Simulation summary

Q: What does r2SCAN meta-GGA give for Ti5Ta (Amm2, no. 38)?
A: The cell volume per atom is 17.5 Å³ per atom.

Q: What does OFR2 give for Sr2In6Si (P-3m1, no. 164) (remark: doubtful: it includes the strain energy of another functional's geometry)?
A: The formation enthalpy is -0.30 eV atom⁻¹.

Q: What does HSE06 hybrid DFT give for FeMnO3 (P21/m, no. 11) (4 GPa)?
A: The magnetic moment is 1.40 μB/atom.

Task: estimate the HSE06 hybrid DFT result for PbS3 (P21/m) (at 1.5 GPa).
Answer: calculated bandgap energy 0.39 eV

Q: What does HSE06+D3(BJ) give for N2SeS2O2 (C2/c, no. 15)?
A: The calculated Eg (direct) is 2.425 eV.

Task: estimate the DFT (PBEsol) result for Au3TaSe4 (Imm2, no. 44).
Answer: cell volume per atom 25.4 Å³ per atom

Q: What does PET-OMat-S (machine-learned potential) give for Ag7Si2 (P-3m1, no. 164)?
A: The formation enthalpy is 0.16 eV atom⁻¹.

Task: estimate the DFT (PBEsol) result for Ti5MoFe6 (Immm, no. 71).
Answer: density of states N(E) averaged over approximately EF ± 0.4 eV 0.857 states/eV per atom, spin polarization near the Fermi level 31.08 % and maximum local spin moment 0.537 μB